Within r2SCAN+rVV10, AsOF (P21) (remark: without LO-TO splitting) is found to have a highest Γ-point phonon frequency of 797 cm^-1.
Within r²SCAN, Na3Cu(NO3)(P2O7)·3H2O (P21/m) (remark: without LO-TO splitting) is found to have a highest Γ-point phonon frequency of 3727 cm^-1.